monoclinic Ga2O3, complex formed by titanium replacing gallium and an oxygen self-interstitial, ground-state configuration in each charge state; DD-r2SCAN (remark: not checked against measurements); minimum principal component of the elastic dipole tensor, charge state -1, Fermi level at the valence band maximum (positive for expansion): 9.9 eV; elastic dipole tensor, middle principal component, q = -1, E_F at VBM, positive if the defect expands the lattice: 17.3 eV; largest elastic dipole eigenvalue at charge -1, Fermi energy at the valence-band maximum (positive if the lattice expands): 18.3 eV
c-In2O3, complex formed by gallium replacing indium and an indium vacancy defect, in the lowest-energy configuration along its migration path; DFT (r2SCAN) (remark: a rival form or path lies close; not checked against measurements); minimum principal component of the elastic dipole tensor, charge state -3, Fermi level at the valence band maximum (positive for expansion): -5.7 eV; elastic dipole tensor, middle principal component, q = -3, E_F at VBM, positive if the defect expands the lattice: -1.2 eV; largest elastic dipole eigenvalue at charge -3, Fermi energy at the valence-band maximum (positive if the lattice expands): -0.5 eV
β-Si3N4, complex formed by aluminum replacing silicon and hydrogen in an interstitial position, ground-state configuration in each charge state; DD-r2SCAN (remark: the pair may not be bound; not checked against measurements); minimum principal component of the elastic dipole tensor, charge state -2, Fermi level at the valence band maximum (positive for expansion): 11.5 eV; elastic dipole tensor, middle principal component, q = -2, E_F at VBM, positive if the defect expands the lattice: 13.0 eV; largest elastic dipole eigenvalue at charge -2, Fermi energy at the valence-band maximum (positive if the lattice expands): 20.0 eV
monoclinic InGaZnO4 [P2/m], complex formed by hafnium replacing indium and lithium replacing zinc, cations ordered, energetically most favourable configuration at each charge; HSEsol (remark: the pair may not be bound; the supercell may bias an open shell's anisotropy; not checked against measurements); minimum principal component of the elastic dipole tensor, charge state +2, Fermi level at the valence band maximum (positive for expansion): -3.8 eV; elastic dipole tensor, middle principal component, q = +2, E_F at VBM, positive if the defect expands the lattice: 1.9 eV; largest elastic dipole eigenvalue at charge +2, Fermi energy at the valence-band maximum (positive if the lattice expands): 8.4 eV
monoclinic HfO2, complex formed by magnesium replacing hafnium and an oxygen vacancy defect, ground-state configuration in each charge state; DD-r2SCAN (remark: not checked against measurements); minimum principal component of the elastic dipole tensor for q = 0 (positive = expansive): -6.7 eV; intermediate eigenvalue of the elastic dipole tensor in charge state 0 (positive for lattice expansion): -2.6 eV; elastic dipole tensor, max. principal value (q = 0, > 0 for expansion): 1.6 eV
cubic diamond (C), germanium-vacancy complex, ground-state configuration in each charge state; DFT (r2SCAN); minimum principal component of the elastic dipole tensor for q = 0 (positive = expansive): -13.9 eV; intermediate eigenvalue of the elastic dipole tensor in charge state 0 (positive for lattice expansion): 29.3 eV; elastic dipole tensor, max. principal value (q = 0, > 0 for expansion): 29.3 eV
wurtzite AlN, silver replacing aluminum, ground-state configuration in each charge state; hybrid DFT (HSE06) (remark: not checked against measurements); minimum principal component of the elastic dipole tensor, charge state -1, Fermi level at the valence band maximum (positive for expansion): 3.8 eV; elastic dipole tensor, middle principal component, q = -1, E_F at VBM, positive if the defect expands the lattice: 18.1 eV; largest elastic dipole eigenvalue at charge -1, Fermi energy at the valence-band maximum (positive if the lattice expands): 18.1 eV
wurtzite GaN, complex formed by lithium replacing gallium and oxygen replacing nitrogen, ground-state configuration in each charge state; DD-r2SCAN (remark: not checked against measurements); minimum principal component of the elastic dipole tensor for q = 0 (positive = expansive): -0.7 eV; intermediate eigenvalue of the elastic dipole tensor in charge state 0 (positive for lattice expansion): 3.4 eV; elastic dipole tensor, max. principal value (q = 0, > 0 for expansion): 3.9 eV
3C-SiC [F-43m], interstitial Ge, in the lowest form on its migration path; hybrid DFT (HSE06) (remark: a rival form or path lies close; not checked against measurements); minimum principal component of the elastic dipole tensor for q = 0 (positive = expansive): 17.6 eV; intermediate eigenvalue of the elastic dipole tensor in charge state 0 (positive for lattice expansion): 36.1 eV; elastic dipole tensor, max. principal value (q = 0, > 0 for expansion): 49.3 eV
CuAu-I ordered InGaAs2 [P-4m2], interstitial H, an ordered alloy, in the lowest form on its migration path; hybrid DFT (HSE06) (remark: a rival form or path lies close; not checked against measurements); minimum principal component of the elastic dipole tensor, charge state +1, Fermi level at the valence band maximum (positive for expansion): 3.2 eV; elastic dipole tensor, middle principal component, q = +1, E_F at VBM, positive if the defect expands the lattice: 5.1 eV; largest elastic dipole eigenvalue at charge +1, Fermi energy at the valence-band maximum (positive if the lattice expands): 9.6 eV
Si2N2O [Cmc21], O on N's site next to a vacancy of N, in its lowest form at each charge; DD-r2SCAN (remark: not checked against measurements); minimum principal component of the elastic dipole tensor for q = 0 (positive = expansive): -21.6 eV; intermediate eigenvalue of the elastic dipole tensor in charge state 0 (positive for lattice expansion): 0.4 eV; elastic dipole tensor, max. principal value (q = 0, > 0 for expansion): 13.1 eV
monoclinic ZrO2 [P21/c], Sb on Zr's site, in its lowest form at each charge; hybrid DFT (HSE06) (remark: not checked against measurements); minimum principal component of the elastic dipole tensor, charge state -1, Fermi level at the valence band maximum (positive for expansion): 9.5 eV; elastic dipole tensor, middle principal component, q = -1, E_F at VBM, positive if the defect expands the lattice: 11.4 eV; largest elastic dipole eigenvalue at charge -1, Fermi energy at the valence-band maximum (positive if the lattice expands): 15.5 eV
monoclinic HfZrO4 [Pc], cobalt in an interstitial position, atomically ordered alloy, minimum-energy site along the migration pathway; DFT (r2SCAN) (remark: a rival form or path lies close; the supercell may bias an open shell's anisotropy; not checked against measurements); minimum principal component of the elastic dipole tensor, charge state +3, Fermi level at the valence band maximum (positive for expansion): 11.9 eV; elastic dipole tensor, middle principal component, q = +3, E_F at VBM, positive if the defect expands the lattice: 14.7 eV; largest elastic dipole eigenvalue at charge +3, Fermi energy at the valence-band maximum (positive if the lattice expands): 35.4 eV
zircon (ZrSiO4), phosphorus replacing silicon, ground-state configuration in each charge state; DD-r2SCAN (remark: not checked against measurements); minimum principal component of the elastic dipole tensor, charge state -1, Fermi level at the valence band maximum (positive for expansion): 4.9 eV; elastic dipole tensor, middle principal component, q = -1, E_F at VBM, positive if the defect expands the lattice: 5.9 eV; largest elastic dipole eigenvalue at charge -1, Fermi energy at the valence-band maximum (positive if the lattice expands): 14.5 eV
wurtzite ZnO [P63mc], N on O's site next to N on O's site, in its lowest form at each charge; HSEsol (remark: the pair may not be bound; not checked against measurements); minimum principal component of the elastic dipole tensor, charge state -2, Fermi level at the valence band maximum (positive for expansion): 1.2 eV; elastic dipole tensor, middle principal component, q = -2, E_F at VBM, positive if the defect expands the lattice: 2.1 eV; largest elastic dipole eigenvalue at charge -2, Fermi energy at the valence-band maximum (positive if the lattice expands): 2.7 eV
α-Al2O3 [R-3c], C on Al's site, in its lowest form at each charge; DFT (r2SCAN) (remark: the supercell may bias an open shell's anisotropy; not checked against measurements); minimum principal component of the elastic dipole tensor for q = 0 (positive = expansive): -5.4 eV; intermediate eigenvalue of the elastic dipole tensor in charge state 0 (positive for lattice expansion): -5.4 eV; elastic dipole tensor, max. principal value (q = 0, > 0 for expansion): 8.9 eV
diamond cubic Si [Fd-3m], complex formed by substitutional aluminum and substitutional arsenic, ground-state configuration in each charge state; DFT (r2SCAN); minimum principal component of the elastic dipole tensor for q = 0 (positive = expansive): 3.8 eV; intermediate eigenvalue of the elastic dipole tensor in charge state 0 (positive for lattice expansion): 4.4 eV; elastic dipole tensor, max. principal value (q = 0, > 0 for expansion): 4.4 eV
B20 CoSi [P213], manganese replacing cobalt; DFT (PBEsol) (remark: not checked against measurements); algebraically smallest eigenvalue of P_ij, the elastic dipole tensor (positive if the crystal expands): 1.7 eV; P_2, elastic dipole tensor eigenvalue with P_1 ≤ P_2 ≤ P_3 (positive for expansion): 2.9 eV; largest principal value of the elastic dipole tensor (positive for lattice expansion): 2.9 eV
body-centered cubic Ta, molybdenum-vacancy complex, in the lowest-energy configuration along its migration path; DFT (r2SCAN) (remark: the same calculation in PBEsol missed its lab check); algebraically smallest eigenvalue of P_ij, the elastic dipole tensor (positive if the crystal expands): -14.5 eV; P_2, elastic dipole tensor eigenvalue with P_1 ≤ P_2 ≤ P_3 (positive for expansion): -13.1 eV; largest principal value of the elastic dipole tensor (positive for lattice expansion): -13.1 eV
wurtzite BeO [P63mc], vacancy of Be, in its lowest form at each charge; hybrid DFT (HSE06) (remark: not checked against measurements); minimum principal component of the elastic dipole tensor for q = 0 (positive = expansive): 2.0 eV; intermediate eigenvalue of the elastic dipole tensor in charge state 0 (positive for lattice expansion): 2.9 eV; elastic dipole tensor, max. principal value (q = 0, > 0 for expansion): 6.9 eV
cubic Y2O3 [Ia-3], vacancy of Y, in its lowest form at each charge; DFT (r2SCAN) (remark: not checked against measurements); minimum principal component of the elastic dipole tensor, charge state -3, Fermi level at the valence band maximum (positive for expansion): 8.9 eV; elastic dipole tensor, middle principal component, q = -3, E_F at VBM, positive if the defect expands the lattice: 8.9 eV; largest elastic dipole eigenvalue at charge -3, Fermi energy at the valence-band maximum (positive if the lattice expands): 20.0 eV
θ-CuAl2 [I4/mcm], In on Cu's site; RPBE (remark: not checked against measurements); algebraically smallest eigenvalue of P_ij, the elastic dipole tensor (positive if the crystal expands): 9.9 eV; P_2, elastic dipole tensor eigenvalue with P_1 ≤ P_2 ≤ P_3 (positive for expansion): 9.9 eV; largest principal value of the elastic dipole tensor (positive for lattice expansion): 13.3 eV
CaF2-type CoSi2, complex formed by copper replacing cobalt and a cobalt vacancy defect, in the lowest-energy configuration along its migration path; DFT (PBEsol) (remark: a rival form or path lies close; not checked against measurements); algebraically smallest eigenvalue of P_ij, the elastic dipole tensor (positive if the crystal expands): -2.6 eV; P_2, elastic dipole tensor eigenvalue with P_1 ≤ P_2 ≤ P_3 (positive for expansion): -1.4 eV; largest principal value of the elastic dipole tensor (positive for lattice expansion): -1.0 eV
rock salt MgO, complex formed by nitrogen replacing oxygen and a magnesium vacancy defect, ground-state configuration in each charge state; DFT (r2SCAN) (remark: the supercell may bias an open shell's anisotropy; not checked against measurements); minimum principal component of the elastic dipole tensor, charge state -1, Fermi level at the valence band maximum (positive for expansion): 2.3 eV; elastic dipole tensor, middle principal component, q = -1, E_F at VBM, positive if the defect expands the lattice: 2.4 eV; largest elastic dipole eigenvalue at charge -1, Fermi energy at the valence-band maximum (positive if the lattice expands): 9.3 eV
anatase TiO2 [I41/amd], N on O's site next to N on O's site, in its lowest form at each charge; DD-r2SCAN (remark: not checked against measurements); minimum principal component of the elastic dipole tensor, charge state +2, Fermi level at the valence band maximum (positive for expansion): 7.6 eV; elastic dipole tensor, middle principal component, q = +2, E_F at VBM, positive if the defect expands the lattice: 15.3 eV; largest elastic dipole eigenvalue at charge +2, Fermi energy at the valence-band maximum (positive if the lattice expands): 22.3 eV
zinc blende SiGe, palladium replacing silicon, atomically ordered alloy, global-minimum geometry for each charge state q; DD-r2SCAN (remark: the same atoms are lower as another defect; the spin is unsure; not checked against measurements); minimum principal component of the elastic dipole tensor for q = 0 (positive = expansive): -4.2 eV; intermediate eigenvalue of the elastic dipole tensor in charge state 0 (positive for lattice expansion): -4.2 eV; elastic dipole tensor, max. principal value (q = 0, > 0 for expansion): 9.4 eV
α-quartz SiO2 [P3221], F on O's site next to interstitial F, in its lowest form at each charge; DFT (r2SCAN) (remark: the pair may not be bound; not checked against measurements); minimum principal component of the elastic dipole tensor, charge state -2, Fermi level at the valence band maximum (positive for expansion): 2.8 eV; elastic dipole tensor, middle principal component, q = -2, E_F at VBM, positive if the defect expands the lattice: 5.0 eV; largest elastic dipole eigenvalue at charge -2, Fermi energy at the valence-band maximum (positive if the lattice expands): 7.0 eV